Co5Si (Cmmm, #65) by PBEsol => atomic volume 10.3 Å³/atom
SnGe2 (P-3m1), +1% biaxial strain in the (0001) plane by rVV10 => DOS within ~0.2 eV of EF 0.070 states/eV per atom
Zr2OS (P63/mmc, #194) by LDA => DOS within ~0.2 eV of EF 0.354 states/eV per atom
AsSeI (P3m1) by rev-vdW-DF2 (remark: doubtful) => average electron effective mass 0.25 m_e